* (Mg, Ti) co-doped layered hexagonal AlN with 8.33% Mg and 8.33% Ti on the cation sites, layers held flat, epitaxial constraint: wurtzite-phase (0001), biaxial strain +3%, single quasirandom configuration, Al40Mg4Ti4N48: r2SCAN+rVV10 volume per cation site 19.41 Å3, c/a 1.316, mean biaxial stress (tension positive) -12.4 GPa
* cubic Y2O3 in Ia-3, Ca on Y's site next to Si on Y's site, charge 0, on the Y site with 6 O at 2.25 to 2.33 Å, atom: O with 1 Si at 1.67 Å, 2 Y at 2.53 to 2.55 Å and 1 Ca at 2.78 Å, 1.7 Å from the defect: HSE06 ΔSCF on r2SCAN geometries (remark: such values missed their lab check) O 1s core-level shift relative to the perfect crystal 0.74 eV
* Be at the Cu(111)/β-Si3N4(0001) coincidence interface, one solute atom per 0.50 nm², with Si3N4 strained -0.3% and -0.3% to fit a 9:1 surface-cell match at 0° rotation: PBEsol (remark: not checked against measurements; an idealized interface, with no sites tried inside the Si3N4) ΔE_seg for the most stable segregation site, bulk Cu substitutional reference (negative = attractive) -0.50 eV
* Br2-induced oxidation in water of the In–P linkage in an In(OH)2(H2O)–PH2 cluster representing InP, 3 additional explicit water molecules, 1 M etchant, stepwise oxidation, alternative to the lowest pathway found: r2SCAN-D4/SMD//B3LYP-D4 (remark: this method missed its lab check; rough, as a constrained structure stands in for a saddle; the metal has fewer neighbors than in many solids, so may react far more easily than its film; the metal may hold too few waters; ωB97M-V's barriers on metals are below measured ones) effective activation Gibbs energy at 25 °C (maximum rise above the lowest preceding minimum, reactants included) 15.8 kJ mol⁻¹